Calculated properties

A Sb substitutional on Se in ZnSe was studied in r²SCAN, where its Bader charge on Sb for defect charge state q = -1 equals -0.53 e.
A Sb substitutional on Se in orthorhombic GeAsSe in Pnna, #52 was studied in r2SCAN+rVV10, where its Bader charge on Sb for defect charge state q = +1 equals 0.41 e, its Bader charge on Sb for defect charge state q = 0 equals 0.22 e and its Bader charge on Sb for defect charge state q = -1 equals 0.00 e.
Sb on Zr's site in HfZrO4 in Cmmm was studied in r²SCAN, where its Bader charge on Sb for defect charge state q = +1 equals 3.10 e and its Bader charge on Sb for defect charge state q = -1 equals 2.09 e.